Computed values

Calculations on C8H12P4 [P-1, no. 2] (under 3 GPa pressure) with B1WC yield a theoretical minimum direct energy gap of 2.840 eV.
Calculations on CdInGaGeN4 [I-4, no. 82] with HSE06 yield a theoretical minimum direct energy gap of 1.794 eV and an orientationally averaged effective hole mass (harmonic average) of 0.369 m0.